Calculated properties

Formula  Symmetry  Theory  Result
A15 Nb3Pt  -  r2SCAN, for the best-conducting or the mean polarisation  lowest plasmon excitation energy (polarization-averaged or polarized along the best-conducting direction) 13.95 eV
TiCuSb  Cmcm  r2SCAN+rVV10  crystallographic density Dx 7.71 g/cc; cohesive energy 4.17 eV/atom; total DOS at the Fermi energy 0.346 per eV per atom
ZrNCl  R-3m  vdW-DF-cx  ΔHf -2.02 eV/atom
Bi2 Cs2 O5  P4/mmm  r2SCAN  middle principal plasma frequency normalised by the highest 1; average interband ε2 from 800 to 2500 nm 0.3; ⟨σ_abs⟩/V over the 700–1350 nm band for a small sphere in H₂O 24.0 μm² per μm³; ⟨σ_abs⟩/V over the 400–700 nm band for a small sphere in H₂O 17.2 μm² per μm³